Calculations on CdEr3N (space group Pm-3m) with MACE-MPA-0 (machine-learned potential) yield a modulus of rigidity (Hill average) of 55.77 GPa, an isotropic Young's modulus in the Voigt–Reuss–Hill (VRH) scheme of 138.4 GPa, a single-crystal elastic constant C11 of 151.2 GPa, a single-crystal elastic constant C12 of 58.10 GPa, a single-crystal elastic constant C44 of 62.94 GPa and a polycrystalline Poisson's ratio ν (Hill average) of 0.241. With r²SCAN, we obtain for MgGe$_2$Zn$_2$O$_5$ (space group No. 160) a minimum optical phonon frequency ω$_{min}$ at the Γ point (imaginary modes negative) of -47.61 cm⁻¹. Calculations on Ga$_7$P$_5$As$_2$ (space group No. 160) with GGA-PBEsol yield a minimum optical phonon frequency ω$_{min}$ at the Γ point (imaginary modes negative) of 40.37 cm⁻¹. With r²SCAN, we obtain for Ru2RhCo (space group P2/m) a volume of 12.8 Å³/atom. With PET-OMat-S (machine-learned potential), we obtain for WNi$_6$Zn (space group No. 123) (+2% biaxial strain in the (001) plane, other dimensions held) a strain-induced change in total energy of 11.98 meV per atom and an average in-plane stress (tensile positive) of 7.877 GPa. Calculations on Y$_2$GeSi$_2$ (space group No. 71) with PET-MAD-S 1.6 (machine-learned potential) yield a modulus of rigidity (Hill average) of 54.38 GPa, an isotropic Young's modulus in the Voigt–Reuss–Hill (VRH) scheme of 131.4 GPa, a polycrystalline Poisson's ratio ν (Hill average) of 0.208, a longitudinal acoustic velocity (polycrystalline average) of 5.509 km/s, a polycrystalline shear wave velocity of 3.345 km/s and a θ$_D$^el of 399.1 K. With r²SCAN, we obtain for BaZrN$_2$ (space group No. 129) (remark: without LO-TO splitting) a highest Γ-point phonon frequency of 713 cm⁻¹. With BEEF-vdW, we obtain for NiAs-type AlAs (space group No. 194) (+2% uniaxial strain along [0001]) (remark: doubtful) a strain-induced change in total energy of 2.078 meV per atom. With vdW-DF2, we obtain for YLuO$_2$H$_2$ (space group No. 115) (remark: doubtful: it includes the strain energy of another functional's geometry) a formation energy of -2.54 eV/atom. With r²SCAN+SOC, we obtain for D019 MoIr$_3$ a DOS near E$_F$ (about ±0.4 eV) of 0.634 states/eV per atom. Calculations on Sn3Ge5 (space group Cm) (+3% biaxial strain in the (001) plane) with rSCAN yield a DOS near E$_F$ (about ±0.2 eV) of 0.053 states/eV per atom. With vdW-DF3-opt2, we obtain for Ti6Mn3TlIn2 (space group Cmmm) a DOS near E$_F$ (about ±0.4 eV) of 0.646 states/eV per atom. Calculations on ordered Mg$_{0.5}$Zn$_{0.5}$Cu (space group No. 123) with HISS+SOC yield a DOS near E$_F$ (about ±0.2 eV) of 0.208 states/eV per atom. Calculations on rutile SnO$_2$ (space group No. 136) (+0.8% uniaxial strain along [110]) with HSE yield a theoretical E$_g$^dir of 2.880 eV, a strain-induced change in total energy of 0.858 meV per atom and a σ (uniaxial, tension positive) of 2.842 GPa. Experimentally, unstrained SnO2 (rutile, P42/mnm) has a band gap of 3.7 eV (0 K). With PBEsol0, we obtain for Sc$_3$GaO$_6$ (space group No. 36) (at 12 GPa) a theoretical E$_g$^dir of 6.674 eV. With PBEsol+D3(BJ), we obtain for Fr$_2$PdH$_6$ (space group No. 225) (at 3 GPa) a theoretical E$_g$^dir of 2.958 eV. With r²SCAN, we obtain for AgAu$_3$C$_4$N$_4$S$_4$ (space group No. 6) (remark: doubtful: the cell and its end members may not have kept one structure) a ΔH$_{mix}$ relative to AgCNS (Pnnm) and AuCNS (Pnnm) of 5.156 meV per atom. Calculations on La2Ni8SiGe (space group Immm) with GGA-PBEsol yield a minimum optical phonon frequency ω$_{min}$ at the Γ point (imaginary modes negative) of 73.28 cm⁻¹. With r²SCAN+D3(BJ), we obtain for AuAsS$_2$ (space group No. 6) a formation energy of -0.05 eV/atom. Calculations on MgSe (space group No. 160) with SevenNet-l3i5 (machine-learned potential) yield a volume of 27.0 Å³/atom. With GGA-PBEsol, we obtain for AsTe (space group No. 139) (remark: without LO-TO splitting) a highest Γ-point phonon frequency of 201 cm⁻¹. Calculations on PtAgCuAl$_3$ (space group No. 25) with r²SCAN yield a bulk resistivity at room temperature of 10.0 μΩ·cm. Calculations on In$_2$GaAlSb$_4$ (space group No. 82) with PET-OMat-S+D3(BJ) (machine-learned potential) yield a K$_0$ of 46 GPa. Calculations on TaMoW$_3$ (space group No. 107) with SevenNet-l3i5 (machine-learned potential) yield a formation energy of -0.10 eV/atom.